Compound	Symmetry	Case	Functional	Remark	Result
GeHf2O8Sn	Pmmm, #47	-	PBEsol	-	hole mass (harmonic mean over directions) 1.687 m_e; energy relative to the Immm order 13.57 meV/atom
IrN2	P2_1/c, #14	(100) biaxial strain, ε = -0.75%	TM	-	hole mass (harmonic mean over directions) 0.406 m_e
Br4CsInK2	I4/mmm, #139	-	GLLB-SC	-	hole mass (harmonic mean over directions) 0.577 m_e
MgS6SeZn6	R3m, #160	(0001) biaxial strain, ε = +2%	PBEsol	-	hole mass (harmonic mean over directions) 0.426 m_e; energy relative to the unstrained cell 6.629 meV/atom; mean in-plane stress, positive in tension 2.725 GPa
As2Ca4CdMgP2	Cm, #8	(001) biaxial strain, ε = +1%	r2SCAN	-	hole mass (harmonic mean over directions) 0.397 m_e; energy relative to the unstrained cell 1.552 meV/atom; mean in-plane stress, positive in tension 1.062 GPa
Cl5MoORb2	I4mm, #107	(110) biaxial strain, ε = +2%	PBEsol	doubtful	hole mass (harmonic mean over directions) 2.144 m_e
Mo4SeTe7	P3m1, #156	-	r²SCAN+rVV10	doubtful: two programs disagree under rev-vdW-DF2	hole mass (harmonic mean over directions) 1.503 m_e
C4H8N10O8	P-1	+1.6% biaxial strain in the (010) plane	HSE06+D3(BJ)	doubtful	hole mass (harmonic mean over directions) 8.715 m_e
CuFPbSe	P4/nmm, #129	-	r2SCAN	-	hole mass (harmonic mean over directions) 1.027 m_e
IrPSb	P2_1/c, #14	(001) biaxial strain, ε = +1.6%	r2SCAN	doubtful	hole mass (harmonic mean over directions) 0.452 m_e
Cs4KRbSb2	P-6m2, #187	-	LDA	doubtful: the gap is so narrow that the bands may be inverted	hole mass (harmonic mean over directions) 1.067 m_e
cubic O3PbZr	-	-	PBEsol	doubtful: two programs disagree under PBEsol	hole mass (harmonic mean over directions) 1.563 m_e
Al2Mg2Se5	P-3m1, #164	under 1 GPa	SCAN+rVV10	-	hole mass (harmonic mean over directions) 0.674 m_e
BrGaS	Amm2, #38	-	SCAN+rVV10	-	hole mass (harmonic mean over directions) 0.852 m_e
In4Al3P6Sb	R3m	-	r2SCAN	-	hole mass (harmonic mean over directions) 0.297 m_e; shear modulus (Hill average) 37.72 GPa; Young's modulus (Hill average) 96.14 GPa; elastic constant C11 127.7 GPa; elastic constant C12 45.29 GPa
MoSe6Te2W3	Pmm2, #25	-	r²SCAN+D3(BJ)	doubtful	hole mass (harmonic mean over directions) 0.601 m_e
Ga3InP4	P3m1, #156	(10-10) biaxial strain, ε = -3%	rev-vdW-DF2	-	hole mass (harmonic mean over directions) 0.279 m_e; energy relative to the unstrained cell 20.94 meV/atom; mean in-plane stress, positive in tension -5.197 GPa
N2SSeTeY4	P-1, #2	ordered, space group P-1, 80% unlike pairs	mBJ	doubtful	hole mass (harmonic mean over directions) 0.579 m_e
Cd5OSe4	I-4m2, #119	-	r2SCAN	-	hole mass (harmonic mean over directions) 0.238 m_e; shear modulus (Hill average) 14.64 GPa; Young's modulus (Hill average) 40.55 GPa; elastic constant C11 90.47 GPa; elastic constant C12 44.66 GPa
O2Si	P6_322, #182	-2% uniaxial deformation along [1-100]	TM	doubtful	hole mass (harmonic mean over directions) 1.667 m_e
SiSe2	I4/mcm	-	PBEsol+D3(BJ)+SOC	-	hole mass (harmonic mean over directions) 1.855 m_e
C3Br3N3	C2/c	on the lattice of C3Cl3N3	rVV10	doubtful	hole mass (harmonic mean over directions) 1.478 m_e
Br5CaTi	C2/c, #15	-	N12	doubtful	hole mass (harmonic mean over directions) 3.312 m_e
Al4As3GaP2	R3m, #160	-	PBEsol+D3	-	hole mass (harmonic mean over directions) 0.236 m_e